First-principles data

Within MACE-MPA-0 (machine-learned potential), tetragonal Fe2Co3Ni3 (P4mm) is found to have a bulk modulus B of 178 GPa.
tetragonal Fe3CoPtNi (P4mm) was studied in EAM (force field) (remark: doubtful: it relaxed to a cell whose proportions differ from the given one's by over 8%), where its bulk modulus B equals 194 GPa.
Within PBE+D3(BJ), MgAuSn (F-43m) (on the lattice of MgCuSn) is found to have a bulk modulus B of 132 GPa.
ZrOS (P213) was studied in PBEsol, where its bulk modulus B equals 144 GPa.
tetragonal Ge2ZrSnO6 (P4/mmm) was studied in LDA, where its bulk modulus B equals 182 GPa.
SnSi4C5 (R3m) was studied in GFN1-xTB (tight binding), where its bulk modulus B equals 200 GPa.
Within rVV10, orthorhombic WMoSe6 (Amm2) is found to have a bulk modulus B of 35 GPa.
Within PET-MAD-S 1.6 (machine-learned potential), Ga2AlSbAs2 (I-4m2) is found to have a bulk modulus B of 62 GPa.